Computed values

crystal & case & functional & remark & total energy with respect to the polar structure [meV per 8-atom cell] \\
\hline
sheet of NbOI$_2$-type TaOClI, Cl side up and I side down & undisplaced configuration, polar-phase lattice constants & DFT (PBEsol) & not checked against measurements; it has no polar well & 0.0 \\